Computed values

formula & space group & method & result \\
\hline
CaRu2Zr2 & I4/mmm & GGA-PBEsol & E_f -0.2 eV atom⁻¹ \\
Ag5Rb & P6/mmm & GGA-PBEsol & wavenumber of the lowest-lying optical phonon at the Brillouin zone centre (negative if imaginary) 54.17 cm-1; phonon-limited basal-plane resistivity at 300 K 10.48 μΩ-cm; e-ph resistivity at 300 K (I ∥ c) 5.610 μΩ-cm; electron-phonon coupling strength λ 0.206; conduction-electron mean free path at 300 K 22.75 nm \\